Calculated properties

| crystal | space group | method | result |
|---|---|---|---|
| Ca2PdGa10 | I4/mmm | r2SCAN | nearest-neighbour Ga–Ga distance 2.44 Å; distance between the nearest palladium and gallium atoms 2.56 Å; distance between the nearest calcium and gallium atoms 3.21 Å |
| Y$_2$Pd$_2$Cu intermetallic | No. 71 | r2SCAN | electric field gradient (EFG) V$_{zz}$ at yttrium nuclei 3.92 ×10²¹ V/m²; η$_Q$(Y) 0.96; electric field gradient (EFG) V$_{zz}$ at palladium nuclei 14.1 ×10²¹ V/m²; η$_Q$(Pd) 0.41; size of the Pd NMR quadrupolar coupling C$_Q$ 226 MHz; highest ν$_{NQR}$(Pd) 65.7 MHz |
| CaScSb (calcium scandium antimonide) | No. 139 | r2SCAN+rVV10 | Fermi-level DOS including spin-orbit effects 0.49 per eV per atom |
| Au$_8$In$_3$Sn intermetallic | No. 8 | r2SCAN | electron occupation of the 5d subshell per gold atom 9.7; occupied Au 5d band centre relative to E$_F$ -4.62 eV; electron occupation of the 5s subshell per indium atom 1.4; occupied In 5s band centre relative to E$_F$ -5.52 eV; electron occupation of the 5p subshell per indium atom 2.1; occupied In 5p band centre relative to E$_F$ -3.67 eV |
| Zr$_3$Ir$_2$ intermetallic | No. 164 | r2SCAN | reflectivity at 450 nm 40 %; reflectivity at 550 nm 48 %; reflectivity at 633 nm 49 %; reflectivity at 650 nm 50 % |
| Ag$_2$In$_8$Ga$_3$ intermetallic | No. 65 | r2SCAN | Ag 4d PDOS at E$_F$ (states/eV/Ag atom) 0.061; In 5s PDOS at E$_F$ (states/eV/In atom) 0.14; In 5p PDOS at E$_F$ (states/eV/In atom) 0.36; Ga 4s PDOS at E$_F$ (states/eV/Ga atom) 0.11; Ga 4p PDOS at E$_F$ (states/eV/Ga atom) 0.30 |
| NiCu$_3$Au$_4$ intermetallic | No. 47 | r2SCAN | average Ni Bader charge 0.30 e; average Cu Bader charge 0.38 e; average Au Bader charge -0.36 e |
| Hf$_2$ZrNi$_2$Pt$_2$As$_4$ | No. 6 | r2SCAN | Hf 5d PDOS at E$_F$ (states/eV/Hf atom) 0.27; Zr 4d PDOS at E$_F$ (states/eV/Zr atom) 0.36; Ni 3d PDOS at E$_F$ (states/eV/Ni atom) 0.33; Pt 5d PDOS at E$_F$ (states/eV/Pt atom) 0.12; As 4s PDOS at E$_F$ (states/eV/As atom) 0.010; As 4p PDOS at E$_F$ (states/eV/As atom) 0.10 |
| Co$_2$ThPaO$_8$ (cobalt thorium protactinium oxide) | No. 119 | HSE06 | computed lowest direct bandgap 2.27 eV; computed E$_g$^SOC 2.06 eV |
| Ba$_2$CePaP$_4$ (barium cerium protactinium phosphide) | No. 10 | r2SCAN+rVV10 | electron occupation of the 5p subshell per barium atom 6.0; occupied Ba 5p band centre relative to E$_F$ -13.44 eV; electron occupation of the 5d subshell per cerium atom 2.0; electron occupation of the 4f subshell per cerium atom 1.1; occupied Ce 4f band centre relative to E$_F$ -0.33 eV; electron occupation of the 6d subshell per protactinium atom 2.9 |
| ZrBrCl$_2$ | No. 38 | r2SCAN+rVV10 | m$_e$* 2.30 mₑ |
| Sr9CaSi6 | I4/m | r2SCAN | Sr 4d PDOS at E$_F$ (states/eV/Sr atom) 0.16; Ca 3d PDOS at E$_F$ (states/eV/Ca atom) 0.061; Si 3p PDOS at E$_F$ (states/eV/Si atom) 0.24 |